RPBE on rescaled r²SCAN geometries predicts that iodine trapped by the carbon vacancy in TiC (space group Fm-3m) (6 Ti and 12 C around the iodine atom) (remark: not checked against measurements; the small cell strains the interstitial, raising its energy; the small cell strains the trapped impurity, raising its energy) has a binding energy E_b between the vacancy and the I interstitial (zero-point vibrations omitted, positive if binding is favourable) of 3.33 eV and an energy released when the vacancy captures an interstitial I atom (positive if exothermic, with r²SCAN zero-point correction) of 3.33 eV.
r²SCAN+rVV10 predicts that a Si atom (bonded to 2 H and 2 N, and to 2 Mo of the surface) of intact adsorbed SiH2(NMe2)2 on bare Mo(110) (coverage 0.89 per nm²) has a bond distance R(Si–H) of 1.68 Å, a minimum bond distance r_min(Si–N) of 1.73 Å, a maximum Si–N bond length of 1.84 Å, a Si–Mo bond length to the surface of 2.54 Å and a height above the topmost non-hydrogen atom of the adsorbate-free surface of 2.0 Å.
RPBE//rev-vdW-DF2 gives the reaction CN* → C* + N* on Ir(100) (remark: not checked against measurements) a ΔE_rxn (species adsorbed separately) of -0.01 eV.
HSE06 on r²SCAN geometries gives a Zn atom (bonded to 4 O; 3.66 Å from the defect) at an O vacancy with one H 2.8 Å away (charge -1; as H on metal; the missing O was bonded to 3 Ga; the metals nearest to the vacant site are Ga at 1.5 Å, Ga at 1.6 Å, Ga at 2.5 Å, Zn at 3.3 Å and Zn at 3.7 Å) in amorphous Ga-Zn oxide (Ga:Zn = 1:2) (remark: such values missed their lab check; a learned potential made the glass; metals trap two of the electrons, and in HSE06 such forms are almost never as stable as charge +1) a ⁶⁷Zn quadrupole coupling C_Q (eQV_zz/h) of 26.7 MHz.
DD-r²SCAN predicts that Mn on Al's site in rhombohedral LaAlO3 (space group R-3c) (net spin 4 μB at charge 0 and 5 μB at charge -1) (remark: such values missed their lab check) has a luminescence band width at 0 K for capture of a hole by the defect with charge -1 of 0.58 eV.
DFT (r2SCAN) predicts that a Ga atom (bonded to 4 O; 2.86 Å from the defect) at an O vacancy holding two H (charge +2; as one H on metal and a hydroxyl; the missing O was bonded to 2 Ga and 1 Zn; nearest metals Ga at 1.8 Å, Zn at 2.2 Å, Ga at 2.9 Å, Zn at 3.1 Å and Ga at 3.2 Å) in Ga-Zn-O in the amorphous phase (Ga:Zn at. ratio 1:1) (remark: not checked against measurements; a learned potential made the glass; without the cell's charged background, about 0.2 eV higher per unit of positive charge; with the core hole its sign may differ) has a Ga 1s XPS binding energy shift (initial-state approximation) referenced to the mean of all Ga sites in the defect-free film of 0.31 eV and an initial-state Ga 1s core-level shift (CLS) from the same atom's binding energy in the pristine structure of 0.17 eV.
r²SCAN+rVV10 on r²SCAN geometries gives an extra Sn atom in hydrogenated amorphous silicon carbonitride (SiCN:H) with 21% H (mean over cells' lowest sites) (remark: not checked against measurements; the glass is a bond-switching model; the guest binds to a flaw of the glass in some cells; charge or spin leaves the guest in some cells; a charge between them is left out, as it didn't stay on the guest; inside a band) a charge-state transition level (+4/+2) referenced to the VBM of -0.17 eV.
transition-state theory on RPBE//r²SCAN+rVV10 gives the reaction O-H* + O-AlMe(OiPr)* → (O)2Al(OiPr)* + CH4 (later ligand exchange; following O-H* + AlMe2(OiPr) → O-AlMe(OiPr)* + CH4; the grafted Al is bonded to one O and one OH of the surface) on hydroxylated monoclinic HfO2(-111), with 2.3 terminal OH and 2.3 bridging OH per nm² (1.31 nm² cell) (remark: r2SCAN+rVV10 missed its lab check on barriers) a log10 k (k in s⁻¹) at 100 °C of -9.2, a log10 k (k in s⁻¹) at 200 °C of -4.5, a log10 k (k in s⁻¹) at 300 °C of -1.5 and a log10 k (k in s⁻¹) at 400 °C of 0.7.